| compound | symmetry | system | method | result |
|---|---|---|---|---|
| Au1 F4 K1 | I4/mcm | neutral potassium monovacancy, 24-atom host supercell | PBE+D3(BJ) | total magnetic moment per cell 1 Bohr magnetons; highest spin magnetic moment among all atomic sites 0.109 Bohr magnetons |
| Ga1 S1 | R3m | 2D slab, number of layers: 4 | HSE06@PBE | conduction band minimum below the vacuum level 3.70 eV |